Calculated properties

HSE06 with spin-orbit coupling run on CsPbF3 (R3c) finished: share of Rashba's pattern in the valence edge's spins in HSE06 = 100 %
HSE06 with spin-orbit coupling run on BiCO₃ (R3m, No. 160) finished: share of Rashba's pattern in the valence edge's spins in HSE06 = 51 %
HSE06 with spin-orbit coupling run on Hg₃O₂ (R32, No. 155) finished: share of Rashba's pattern in the valence edge's spins in HSE06 = 41 %
HSE06 with spin-orbit coupling run on HfO₃Pb (R3c, No. 161) finished: share of Rashba's pattern in the valence edge's spins in HSE06 = 79 %
HSE06 with spin-orbit coupling run on AsBiF₄Pb₂ (P3m1, No. 156) finished: share of Rashba's pattern in the valence edge's spins in HSE06 = 100 %
HSE06 with spin-orbit coupling run on AsBaBiF₄Pb (P3m1, No. 156) finished: share of Rashba's pattern in the valence edge's spins in HSE06 = 100 %
HSE06 with spin-orbit coupling run on Bi₂O₆W (Aea2, No. 41) finished: share of Rashba's pattern in the valence edge's spins in HSE06 = 7 %
HSE06 with spin-orbit coupling run on PbC2NH8I2Br (P1) finished: share of Rashba's pattern in the valence edge's spins in HSE06 = 66 %
HSE06 with spin-orbit coupling run on Na₈Pd₄S₇Te (P1, No. 1) finished: share of Rashba's pattern in the valence edge's spins in HSE06 = 11 %